Simulation summary

Crystal; Space group; Case; Theory; Remark; Result
monoclinic HfO2; #14; complex of tin replacing hafnium and an interstitial hydrogen atom, spin magnetic moments of 0 and 1 μB in charge states +1 and 0, respectively; r2SCAN; "one charge is never the lowest (negative U); from an extrapolated curve; such barriers missed their lab check, and real ones can be far lower"; "E_b,n (classical, CC diagram, q = +1 before capture) 0.00 eV; Marcus electron-capture barrier, q = +1 0.01 eV"
Si; -; complex of substitutional zinc and an interstitial chromium atom, spin magnetic moments of 4 and 5 μB in charge states 0 and -1, respectively; r2SCAN; "from an extrapolated curve; such barriers missed their lab check, and real ones can be far lower"; classical hole capture barrier at charge -1 from the configuration coordinate diagram 1.51 eV
β-Ga2O3; C2/m; Ti on Ga's site, on the Ga site with 6 O neighbours at a mean 2.00 Å, net spin 0 μB at charge +1 and 1 μB at charge 0; HSE06; such barriers missed their lab check, and real ones can be far lower; "E_b,n (classical, CC diagram, q = +1 before capture) 0.04 eV; Marcus electron-capture barrier, q = +1 0.03 eV"
beta-Si3N4; #176; carbon replacing silicon, spin magnetic moments of 1 and 0 μB in charge states -1 and -2, respectively; HISS; "one charge is never the lowest (negative U); from an extrapolated curve; such barriers missed their lab check, and real ones can be far lower"; classical hole capture barrier at charge -2 from the configuration coordinate diagram 1.56 eV
3C-SiC; -; iron replacing silicon, spin magnetic moments of 4 and 5 μB in charge states 0 and -1, respectively; r2SCAN; such barriers missed their lab check, and real ones can be far lower; "E_b,n (classical, CC diagram, q = 0 before capture) 0.18 eV; Marcus electron-capture barrier, q = 0 0.25 eV; Marcus hole-capture barrier, q = -1 0.37 eV"
alpha-quartz SiO2; #154; complex of nitrogen replacing oxygen and an interstitial lithium atom, spin magnetic moments of 1 and 0 μB in charge states -1 and -2, respectively, metastable in charge state -2; r2SCAN; "one charge is never the lowest (negative U); the pair isn't bound at some charges; one vibration describes it poorly; such barriers missed their lab check, and real ones can be far lower"; E_b,n (classical, CC diagram, q = -1 before capture) 0.52 eV
anatase TiO2; #141; nitrogen replacing oxygen, spin magnetic moments of 1 and 0 μB in charge states 0 and -1, respectively; HSE06; "one charge is never the lowest (negative U); such barriers missed their lab check, and real ones can be far lower"; "E_b,n (classical, CC diagram, q = 0 before capture) 0.14 eV; Marcus electron-capture barrier, q = 0 0.14 eV"